Simulation summary

Formula & Case & Theory & Remark & Result \\
\hline
amorphous In-Ga-Zn oxide (In:Ga:Zn = 1:2:1) & O atom (bonded to 4 In; 2.85 Å from the defect) at an O vacancy holding one H (charge -1; as H on metal; the missing O was bonded to 2 In, 1 Ga and 1 Zn; nearest metals Zn at 1.9 Å, In at 2.3 Å, In at 2.3 Å, Ga at 2.5 Å and In at 3.4 Å) & DFT-r2SCAN & such values missed their lab check; a learned potential made the glass; it may ionize in a larger cell; metals trap two of the electrons, and in HSE06 such forms are almost never as stable as charge +1 & NQCC C_Q for ¹⁷O -1.32 MHz; EFG asymmetry parameter η 0.53 \\
amorphous In-Zn-O with In:Zn = 2:1 & O atom (bonded to 3 In and 1 Zn; 2.63 Å from the defect) at an O vacancy with one H 3.7 Å away (charge -1; as H on metal; the missing O was bonded to 1 In and 2 Zn; the metals nearest to the vacant site are Zn at 1.7 Å, In at 1.8 Å, Zn at 1.8 Å, Zn at 3.0 Å and In at 3.4 Å) & HSE06 on r2SCAN geometries & such values missed their lab check; a learned potential made the glass; it may ionize in a larger cell; metals trap two of the electrons, and in HSE06 such forms are almost never as stable as charge +1 & NQCC C_Q for ¹⁷O -2.63 MHz \\
amorphous In-Ga-Zn oxide (In:Ga:Zn = 2:1:3) & O atom (bonded to 1 In, 1 Ga and 2 Zn; 2.84 Å from the defect) at an O vacancy holding one H (charge -1; as H on metal; the missing O was bonded to 2 In and 2 Zn; nearest metals In at 1.4 Å, In at 2.3 Å, Zn at 2.4 Å, Zn at 3.1 Å and Zn at 3.1 Å) & HSE06 on r2SCAN geometries & such values missed their lab check; a learned potential made the glass; it may ionize in a larger cell; metals trap two of the electrons, and in HSE06 such forms are almost never as stable as charge +1; the sign means little, as η is near 1 & NQCC C_Q for ¹⁷O -2.37 MHz \\
amorphous In-Zn-O with In:Zn = 5:1 & O atom (neighbours Zn at 1.89 Å (which has 4 O), In at 2.06 Å (5 O), In at 2.16 Å (4 O), In at 2.45 Å (6 O); 2.31 Å from the defect) at an O vacancy holding one H (charge +1; as H on metal; the missing O was bonded to 3 In; nearest metals In at 2.1 Å, In at 2.3 Å, In at 2.4 Å, Zn at 3.1 Å and In at 3.8 Å) & LAK on r2SCAN geometries & such values missed their lab check; a learned potential made the glass & NQCC C_Q for ¹⁷O -1.35 MHz; EFG asymmetry parameter η 0.85 \\
amorphous Ga-Zn-O with Ga:Zn = 1:1 & O atom (bonded to 2 Ga and 1 Zn; 3.84 Å from the defect) at an O vacancy with one H 3.9 Å away (charge -1; as H on metal; the missing O was bonded to 3 Ga; the metals nearest to the vacant site are Ga at 1.3 Å, Ga at 1.5 Å, Zn at 1.8 Å, Zn at 3.2 Å and Zn at 3.3 Å) & HSE06 on r2SCAN geometries & such values missed their lab check; a learned potential made the glass; metals trap two of the electrons & NQCC C_Q for ¹⁷O 5.11 MHz \\
amorphous In-Ga-Zn oxide (In:Ga:Zn = 5:1:6) & O atom (bonded to 2 In and 1 Zn at 1.99 to 2.09 Å), defect-free, quenched sample 6 & DFT-r2SCAN & such values missed their lab check; a learned potential made the glass & NQCC C_Q for ¹⁷O 4.06 MHz; EFG asymmetry parameter η 0.25 \\
amorphous Ga-Zn-O with Ga:Zn = 5:1 & O atom (bonded to 2 Ga and 1 Zn; 2.87 Å from the defect) at interstitial H (charge -1; as a hydroxyl; nearest metals Ga at 2.3 Å, Ga at 2.4 Å, Ga at 2.4 Å, Zn at 2.7 Å and Ga at 3.1 Å) & HSE06 on r2SCAN geometries & such values missed their lab check; a learned potential made the glass; metals trap two of the electrons; includes a lasting rearrangement of the glass & NQCC C_Q for ¹⁷O 5.67 MHz \\
amorphous oxide with a metal composition of In:Ga:Zn = 3:2:1 & O atom (bonded to 2 In and 2 Ga; 3.69 Å from the defect) at interstitial H (charge -1; as H on metal; nearest metals In at 1.8 Å, In at 1.9 Å, Ga at 2.9 Å, Ga at 3.0 Å and Ga at 3.1 Å) & HSE06 on r2SCAN geometries & such values missed their lab check; a learned potential made the glass; usually not the lowest form at this charge; includes a lasting rearrangement of the glass & NQCC C_Q for ¹⁷O -2.91 MHz \\
amorphous oxide with a metal composition of In:Ga:Zn = 10:1:1 & O atom (bonded to 4 In at 2.13 to 2.24 Å), quenched structure 5, no defects & HSE06 on r2SCAN geometries & such values missed their lab check; a learned potential made the glass & NQCC C_Q for ¹⁷O -2.39 MHz \\
amorphous In-Ga-O with In:Ga = 1:2 & O atom (bonded to 2 In and 1 Ga; 3.51 Å from the defect) at an O vacancy (charge 0; the missing O was bonded to 2 In and 2 Ga; nearest metals In at 1.8 Å, Ga at 2.1 Å, Ga at 2.1 Å, In at 2.6 Å and Ga at 3.3 Å) & DFT-r2SCAN & such values missed their lab check; a learned potential made the glass & NQCC C_Q for ¹⁷O 5.29 MHz; EFG asymmetry parameter η 0.22 \\
amorphous In-Ga-Zn oxide (In:Ga:Zn = 2:3:1) & O atom (bonded to 3 In and 1 Zn; 3.96 Å from the defect) at an O vacancy (charge +2; the missing O was bonded to 3 In and 1 Ga; nearest metals In at 2.4 Å, In at 2.4 Å, In at 2.5 Å, Ga at 2.6 Å and Ga at 2.6 Å) & DFT-r2SCAN & such values missed their lab check; a learned potential made the glass; includes a lasting rearrangement of the glass & NQCC C_Q for ¹⁷O -1.49 MHz; EFG asymmetry parameter η 0.88 \\
amorphous In-Ga-Zn oxide (In:Ga:Zn = 1:4:1) & O atom (neighbours Ga at 1.84 Å (which has 3 O), Ga at 2.11 Å (4 O), Ga at 2.16 Å (6 O), Ga at 2.19 Å (5 O); 2.23 Å from the defect) at an O vacancy holding one H (charge -1; as H on metal; the missing O was bonded to 1 In and 3 Ga; nearest metals Ga at 1.8 Å, Ga at 2.0 Å, In at 2.5 Å, Ga at 2.5 Å and Ga at 3.1 Å) & DFT-r2SCAN & such values missed their lab check; a learned potential made the glass; metals trap two of the electrons, and in HSE06 such forms are almost never as stable as charge +1; the sign means little, as η is near 1 & NQCC C_Q for ¹⁷O -2.31 MHz; EFG asymmetry parameter η 0.91 \\
amorphous In2O3 & O atom (bonded to 4 In; 3.32 Å from the defect) at interstitial H (charge +1; as a hydroxyl; nearest metals In at 2.6 Å, In at 2.6 Å, In at 2.6 Å, In at 2.7 Å and In at 2.8 Å) & LAK on r2SCAN geometries & such values missed their lab check; a learned potential made the glass & NQCC C_Q for ¹⁷O 1.79 MHz \\
amorphous In-Ga-O with In:Ga = 3:1 & O atom (bonded to 4 In at 2.10 to 2.27 Å), quenched structure 8, no defects & DFT-r2SCAN & such values missed their lab check; a learned potential made the glass & NQCC C_Q for ¹⁷O 2.07 MHz; EFG asymmetry parameter η 0.43 \\
amorphous In-Ga-O with In:Ga = 1:5 & O atom (bonded to 1 In and 2 Ga; 3.04 Å from the defect) at interstitial H (charge -1; as H on metal; nearest metals Ga at 1.6 Å, Ga at 2.1 Å, In at 2.9 Å, Ga at 3.0 Å and Ga at 3.0 Å) & LAK on r2SCAN geometries & such values missed their lab check; a learned potential made the glass; usually not the lowest form at this charge & NQCC C_Q for ¹⁷O 5.65 MHz \\
amorphous Ga-Zn-O with Ga:Zn = 1:2 & O atom (bonded to 1 Ga and 2 Zn; 2.95 Å from the defect) at an O vacancy holding two H (charge +2; as one H on metal and a hydroxyl; the missing O was bonded to 1 Ga and 3 Zn; nearest metals Ga at 1.7 Å, Zn at 2.1 Å, Zn at 2.3 Å, Zn at 2.9 Å and Ga at 3.4 Å) & LAK on r2SCAN geometries & such values missed their lab check; a learned potential made the glass & NQCC C_Q for ¹⁷O 5.37 MHz \\
amorphous oxide with a metal composition of In:Ga:Zn = 3:1:1 & O atom (bonded to 1 In and 2 Ga at 1.83 to 2.11 Å), quenched structure 5, no defects & HSE06 on r2SCAN geometries & such values missed their lab check; a learned potential made the glass & NQCC C_Q for ¹⁷O 4.99 MHz \\
amorphous Ga-Zn-O with Ga:Zn = 2:1 & O atom (bonded to 3 Ga; 2.73 Å from the defect) at an O vacancy holding one H (charge +1; as H on metal; the missing O was bonded to 3 Ga; nearest metals Ga at 1.7 Å, Ga at 2.1 Å, Ga at 3.0 Å, Ga at 3.0 Å and Zn at 3.1 Å) & HSE06 on r2SCAN geometries & such values missed their lab check; a learned potential made the glass & NQCC C_Q for ¹⁷O 5.93 MHz \\
amorphous In-Ga oxide (In:Ga = 2:1) & O atom (bonded to 4 In; to 3 In without the defect; 1.92 Å from the defect) at an O vacancy (charge +2; the missing O was bonded to 4 In; nearest metals In at 2.3 Å, In at 2.4 Å, In at 2.5 Å, In at 2.8 Å and In at 3.0 Å) & DFT-r2SCAN & such values missed their lab check; a learned potential made the glass & NQCC C_Q for ¹⁷O -3.45 MHz; EFG asymmetry parameter η 0.48 \\
amorphous In-Zn-O with In:Zn = 1:2 & O atom (bonded to 1 In and 4 Zn; to 1 In and 3 Zn without the defect; 3.97 Å from the defect) at an O vacancy (charge +2; the missing O was bonded to 2 In and 2 Zn; nearest metals Zn at 2.2 Å, Zn at 2.7 Å, In at 2.8 Å, In at 3.0 Å and Zn at 3.1 Å) & HSE06 on r2SCAN geometries & such values missed their lab check; a learned potential made the glass & NQCC C_Q for ¹⁷O -1.52 MHz \\
amorphous oxide with a metal composition of In:Ga:Zn = 1:3:6 & O atom (bonded to 2 Ga and 1 Zn; 2.80 Å from the defect) at an O vacancy holding one H (charge -1; as H on metal; the missing O was bonded to 1 Ga and 3 Zn; nearest metals Zn at 1.7 Å, Ga at 1.8 Å, Zn at 2.1 Å, Zn at 2.1 Å and Ga at 3.4 Å) & DFT-r2SCAN & such values missed their lab check; a learned potential made the glass; it may ionize in a larger cell; metals trap two of the electrons, and in HSE06 such forms are almost never as stable as charge +1 & NQCC C_Q for ¹⁷O 5.23 MHz; EFG asymmetry parameter η 0.29 \\
amorphous form of Ga$_2$O$_3$ & O atom (bonded to 3 Ga; 2.75 Å from the defect) at interstitial H (charge +1; as a hydroxyl; nearest metals Ga at 2.4 Å, Ga at 2.7 Å, Ga at 3.1 Å, Ga at 3.3 Å and Ga at 3.3 Å) & DFT-r2SCAN & such values missed their lab check; a learned potential made the glass & NQCC C_Q for ¹⁷O 6.14 MHz; EFG asymmetry parameter η 0.14 \\
amorphous oxide with a metal composition of In:Ga:Zn = 4:1:1 & O atom (bonded to 3 In and 1 Zn; 3.54 Å from the defect) at interstitial H (charge +1; as a hydroxyl; nearest metals In at 2.6 Å, In at 2.7 Å, In at 2.7 Å, In at 3.0 Å and In at 3.1 Å) & HSE06 on r2SCAN geometries & such values missed their lab check; a learned potential made the glass & NQCC C_Q for ¹⁷O 2.07 MHz \\
amorphous oxide with a metal composition of In:Ga:Zn = 2:1:2 & O atom (bonded to 2 In, 1 Ga and 1 Zn; to 1 In, 1 Ga and 1 Zn without the defect; 2.45 Å from the defect) at an O vacancy holding one H (charge -1; as H on metal; the missing O was bonded to 2 In and 1 Ga; nearest metals Ga at 1.6 Å, In at 1.6 Å, In at 2.8 Å, Ga at 3.2 Å and Zn at 3.5 Å) & HSE06 on r2SCAN geometries & such values missed their lab check; a learned potential made the glass; it may ionize in a larger cell; metals trap two of the electrons, and in HSE06 such forms are almost never as stable as charge +1 & NQCC C_Q for ¹⁷O 1.22 MHz \\
amorphous Ga-Zn oxide (Ga:Zn = 1:5) & O atom (bonded to 4 Zn; 2.97 Å from the defect) (the lower in coupling of 2 such) at an O vacancy with one H 2.3 Å away (charge -1; as H on metal; the missing O was bonded to 1 Ga and 3 Zn; the metals nearest to the vacant site are Zn at 1.3 Å, Ga at 1.5 Å, Zn at 2.0 Å, Zn at 2.4 Å and Zn at 3.5 Å) & LAK on r2SCAN geometries & such values missed their lab check; a learned potential made the glass; metals trap two of the electrons, and in HSE06 such forms are almost never as stable as charge +1 & NQCC C_Q for ¹⁷O -1.12 MHz \\
amorphous In-Zn-O with In:Zn = 1:3 & O atom (bonded to 1 In and 3 Zn; 3.44 Å from the defect) at interstitial H (charge -1; as a hydroxyl; nearest metals Zn at 2.3 Å, Zn at 2.4 Å, Zn at 2.5 Å, Zn at 2.5 Å and Zn at 2.5 Å) & DFT-r2SCAN & such values missed their lab check; a learned potential made the glass; it may ionize in a larger cell; metals trap two of the electrons, and in HSE06 such forms are almost never as stable as charge +1 & NQCC C_Q for ¹⁷O -3.78 MHz; EFG asymmetry parameter η 0.49 \\
amorphous oxide with a metal composition of In:Ga:Zn = 5:1:3 & O atom (bonded to 2 In and 2 Zn; 3.49 Å from the defect) at an O vacancy holding one H (charge -1; as H on metal; the missing O was bonded to 4 In; nearest metals In at 1.8 Å, In at 1.9 Å, In at 2.1 Å, In at 2.8 Å and Ga at 3.7 Å) & LAK on r2SCAN geometries & such values missed their lab check; a learned potential made the glass; it may ionize in a larger cell; metals trap two of the electrons, and in HSE06 such forms are almost never as stable as charge +1 & NQCC C_Q for ¹⁷O -1.32 MHz \\
amorphous oxide with a metal composition of In:Ga:Zn = 1:1:2 & O atom (bonded to 1 In, 1 Ga and 2 Zn; 3.51 Å from the defect) at interstitial H (charge +1; as a hydroxyl; nearest metals Zn at 2.3 Å, Zn at 2.4 Å, Ga at 2.8 Å, Zn at 3.1 Å and Ga at 3.2 Å) & HSE06 on r2SCAN geometries & such values missed their lab check; a learned potential made the glass & NQCC C_Q for ¹⁷O 4.16 MHz \\